When a neutral oxygen-site vacancy (site 3 of 4) in ordered Sn₀.₅Ge₀.₂₅Si₀.₂₅O₂ (space group Cmm2) (24-atom cell) is calculated with LDA, the average outward movement of the atoms coordinating the defect site is -0.066 Å and the largest displacement of a host atom is 0.364 Å. When the neutral vacancy (site 1 of 2) in R8 Ge (32-atom cell) is calculated with PBE, the average outward movement of the atoms coordinating the defect site is -0.036 Å and the largest displacement of a host atom is 0.738 Å. When a neutral N vacancy (next to 6 Y) in Y2ScAlN4 (space group R3m) (32-atom cell) is calculated with r2SCAN, the average outward movement of the atoms coordinating the defect site is 0.049 Å and the largest displacement of a host atom is 0.061 Å. When a neutral oxygen-site vacancy (next to 1 Mo) in ordered W₀.₅Mo₀.₅O₃ (space group P4mm) (32-atom cell) is calculated with PBEsol, the average outward movement of the atoms coordinating the defect site is 0.472 Å and the largest displacement of a host atom is 0.472 Å. We ran PBE on a neutral Al vacancy (next to 3 As and 1 P) in Al2AsP (space group P3m1) (36-atom cell) and found that its average outward movement of the atoms coordinating the defect site is -0.141 Å and its largest displacement of a host atom is 0.162 Å. When a neutral lead antisite on the germanium site in PbGe (space group F4̄3m) (32-atom cell) is calculated with PBE, the average outward movement of the atoms coordinating the defect site is 0.180 Å and the largest displacement of a host atom is 0.180 Å. When a neutral Al-on-Sb antisite in InAlPSb (space group R3m) (28-atom cell) is calculated with PBE, the average outward movement of the atoms coordinating the defect site is -0.065 Å and the largest displacement of a host atom is 0.596 Å. We ran PBEsol on a neutral Ge vacancy in Cu2Sb-type MnAlGe (space group P4/nmm) (24-atom cell) and found that its average outward movement of the atoms coordinating the defect site is -0.087 Å and its largest displacement of a host atom is 0.220 Å. When a neutral Zn vacancy in InScZnO4 (space group R3m) (49-atom cell) is calculated with PBEsol, the average outward movement of the atoms coordinating the defect site is 0.335 Å and the largest displacement of a host atom is 0.432 Å. When a neutral aluminum-site vacancy (site 8 of 8) in ordered AlP₀.₃₇₅As₀.₆₂₅ (space group R3m) (48-atom cell) is calculated with PBEsol, the average outward movement of the atoms coordinating the defect site is -0.259 Å and the largest displacement of a host atom is 0.280 Å. We ran PBEsol on a neutral germanium-site vacancy (next to 4 Ge) in Ge₂SiC (space group Cm) (32-atom cell) and found that its average outward movement of the atoms coordinating the defect site is -0.278 Å and its largest displacement of a host atom is 0.457 Å. We ran PBE+D3(BJ) on a neutral Se-on-W antisite (site 1 of 2) in W3MoSe8 (space group P-6m2) (36-atom cell) and found that its average outward movement of the atoms coordinating the defect site is 0.127 Å and its largest displacement of a host atom is 0.179 Å.